First-principles data

Crystal	Functional	E$_{rel}$ (start = 0) [eV]
Si: the Si(001) surface with 1 Al and 2 O added, structure 8b07bf	PBEsol	-2.17